At the DFT (PBEsol) level, YbMgSn [P-62m] shows a calculated band-gap energy of 0.00 eV.